Br3 Cs1 Si1 (P2₁/m) by r²SCAN+rVV10 => net magnetic moment 0.00 μB per atom